Calculated properties

Crystal, Space group, Method, Remark, Energy of mixing from In4SbTe3 and Al4SbTe3 in the I4/mmm structure [meV/atom]
Al2In2SbTe3, Imm2, r2SCAN meta-GGA, doubtful: the cell and its end members may not have kept one structure, 17.37